First-principles data

| Formula | System | Functional | Remark | Result |
|---|---|---|---|---|
| decomposition of surface-bound SiH3OC(CH3)(CHC(CH3)(O)) to adsorbed acetylacetonate and adsorbed SiH3 on molybdenum (321) | acac: acetylacetonate | optB88-vdW//rev-vdW-DF2 | the same calculation in rev-vdW-DF2 missed its lab check; it probably has a faster way to split | transition-state energy referenced to the vapor-phase reactant -3.85 eV |
| reaction Ru(EtCp)(dmpd)* → Ru(dmpd)* + (EtCp)* on Ru(0001) precovered with 0.6 (EtCp) per nm² | 1.59 nm² cell, dmpd: 2,4-dimethylpentadienyl | r2SCAN+rVV10//rev-vdW-DF2 | the same calculation in rev-vdW-DF2 missed its lab check on clean surfaces' barriers; any barrier to entering the layer is left out; DFT didn't follow the whole path; the saddle is mainly another motion than the bond's breaking | transition-state energy referenced to the vapor-phase reactant -0.47 eV |
| dissociation of adsorbed NH3 into adsorbed NH2 and H on Ir(111) at an EtCp precoverage of 1.9 nm⁻² | 1.61 nm² cell | optB88-vdW//rev-vdW-DF2 | the same calculation in rev-vdW-DF2 missed its lab check on clean surfaces' barriers; any barrier to entering the layer is left out | transition-state energy referenced to the vapor-phase reactant 0.30 eV |
| HCN(ads) → CH(ads) + N(ads) on Al-terminated θ-phase CuAl2(001) | - | optB88-vdW//rev-vdW-DF2 | the same calculation in rev-vdW-DF2 missed its lab check | transition-state energy referenced to the vapor-phase reactant -0.90 eV |
| the reaction SiCl3F* → SiCl2F* + Cl* on Si-terminated C49-TiSi2(021) (axes a < c < b) | - | RPBE//rev-vdW-DF2 | the saddle is mainly another motion than the bond's breaking | transition-state energy referenced to the vapor-phase reactant 1.06 eV |
| decomposition of surface-bound CH3CH2OH to surface-bound CH3CHOH and H on Rh(111) with 9.9 coadsorbed CO per nm² | 1.01 nm² cell | r2SCAN+rVV10//rev-vdW-DF2 | the same calculation in rev-vdW-DF2 missed its lab check on clean surfaces' barriers; the barrier may be too high, as the path starts above the reactants' lowest state; the barrier may be too low, as DFT didn't follow the whole path; any barrier to entering the layer is left out; the slab's lower magnetic state isn't used | transition-state energy referenced to the vapor-phase reactant -0.31 eV |
| H transfer to the surface, SiH3OC(CH3)(CHC(CH3)(O))* → SiH2OC(CH3)(CHC(CH3)(O))* + H*, on Co/Si-terminated CoSi2(110) | - | r2SCAN+rVV10//rev-vdW-DF2 | the same calculation in rev-vdW-DF2 missed its lab check; it probably has a faster way to split | transition-state energy referenced to the vapor-phase reactant -1.85 eV |
| scission of chemisorbed Si3H8 into adsorbed SiH3SiHSiH3 and adsorbed H on CsCl-type RuSi(110) with Ru/Si termination | - | r2SCAN+rVV10//rev-vdW-DF2 | the same calculation in rev-vdW-DF2 missed its lab check; the surface itself rearranges; it probably has a faster way to split | transition-state energy referenced to the vapor-phase reactant -3.55 eV |
| reaction C6H6* → cyclo[CCHCHCHCHCH]* + H* on Al-terminated Al3Ti(110) | - | RPBE//rev-vdW-DF2 | - | transition-state energy referenced to the vapor-phase reactant 1.97 eV |
| reaction Ni(acac)2* → Ni(CH3C(O)CC(CH3)O)(acac)* + H* on Al/Ni-terminated NiAl(110) precovered with 1.2 acac per nm² | 1.64 nm² cell, acac: acetylacetonate | rev-vdW-DF2 | this method missed its lab check on clean surfaces' barriers; any barrier to entering the layer is left out | transition-state energy referenced to the vapor-phase reactant -0.12 eV |
| surface reaction SiH2I2* → SiHI2* + H* on the Si-terminated MnP-type RhSi(011) surface (axes b < a < c) | - | RPBE//rev-vdW-DF2 | it probably has a faster way to split; the saddle is mainly another motion than the bond's breaking; the top lies below the separated reactants or products | transition-state energy referenced to the vapor-phase reactant 0.23 eV |
| surface reaction SiF4(ad) → SiF3(ad) + F(ad) on the Si termination of tetragonal MoSi2(112) in the presence of preadsorbed Si (7.3 atoms per nm²) | 1.24 nm² cell | RPBE//rev-vdW-DF2 | the search may have missed a lower arrangement of the layer | transition-state energy referenced to the vapor-phase reactant 1.07 eV; transition-state destabilization relative to the clean surface, both energies referenced to the gas (positive = less stable) -0.16 eV |
| dissociation of adsorbed CoH(PF3)4 into adsorbed Co(PF3)4 and H on PF3-precovered Al/Co-terminated CoAl(110) (1.9 PF3/nm²) | 1.6 nm² cell | RPBE//rev-vdW-DF2 | the program warned about an electronic state | transition-state energy referenced to the vapor-phase reactant 1.17 eV; transition-state destabilization relative to the clean surface, both energies referenced to the gas (positive = less stable) 0.08 eV |
| elementary step SiH3N(CH3)2* → N(CH3)2* + SiH3* on the Ni/Si termination of NiSi(111) in the presence of 2.6 preadsorbed Si atoms/nm² | 1.16 nm² cell | RPBE//rev-vdW-DF2 | - | transition-state energy referenced to the vapor-phase reactant 0.50 eV; transition-state destabilization relative to the clean surface, both energies referenced to the gas (positive = less stable) 0.69 eV |